Q: What does r²SCAN with semicore states give for a Ga atom (bonded to 5 O at 1.86 to 2.09 Å) in indium gallium oxide (amorphous, 1 In per 2 Ga) (defect-free, quenched sample 4) (remark: such values missed their lab check; a learned potential made the glass)?
A: The nuclear quadrupole coupling constant C_Q of ⁷¹Ga is 15.9 MHz.

Q: What does HSE06-D3(BJ)//r²SCAN+rVV10 give for a neutral Se atom on Ge's site in clean germanium (001) surface with a 2×1 reconstruction (1.28 nm² cell) (remark: r2SCAN+rVV10 missed its lab check; may include the trapping of the dopant's carrier)?
A: The segregation energy from the ninth to the top atomic layer, negative if favourable is -3.14 eV, the E_seg, 9th → 2nd layer (negative if favorable) is -1.57 eV, the segregation energy from the ninth to the third atomic layer (under a dimer row), negative if favourable is -1.16 eV, the E(layer 4, between dimer rows) − E(layer 9) is -0.38 eV and the E_seg(9→6), negative = favourable is -0.21 eV.